Calculated properties

short-circuited TaN(111)/Hf₀.₅Zr₀.₅O₂(001)/TaN(111) capacitor with a polar Pca2_1 film and Ta-terminated electrodes, N = 8 cation planes, ordered alloy, strained rock-salt TaN fitted to the film, atomically sharp single-domain model, polarization referenced to cubic fluorite, 1/2 O removed for every outermost cation at the top interface, polarization directed toward the top interface by spin-polarized r2SCAN+rVV10 on geometries relaxed without spin (remark: not checked against measurements; an electrode reconstructed; an electrode reconstructed in the reference capacitor; includes any change in the interface's reconstruction) -> uncorrected oxygen removal energy at the stoichiometric interface with respect to O₂ at 0 K 5.51 eV per O removed
shorted MFM stack of RuAl(110)/o-Hf₀.₅Zr₀.₅O₂(001) (Pca21)/RuAl(110), 8 cation planes thick, ordered alloy, CsCl-type RuAl strained to fit the film, abrupt single-domain model, polarization counted from cubic fluorite, with 1/2 O removed for each outermost cation at its top interface, polarized toward the top interface by PBEsol on r2SCAN+rVV10 geometries (remark: not checked against measurements; includes any change in the interface's reconstruction) -> uncorrected oxygen removal energy at the stoichiometric interface with respect to O₂ at 0 K 3.80 eV per O removed
ferroelectric o-phase (Pca21) HfO₂ (001) layer between two grounded Mo (110) contacts, 8 cation planes thick, bcc Mo strained to fit the film, abrupt single-domain model, polarization counted from cubic fluorite, with 1 O removed for each outermost cation at its top interface, polarized away from the top interface by PBEsol on r2SCAN+rVV10 geometries (remark: not checked against measurements; an energy is sensitive to the k-mesh; includes any change in the interface's reconstruction) -> uncorrected oxygen removal energy at the stoichiometric interface with respect to O₂ at 0 K 4.27 eV per O removed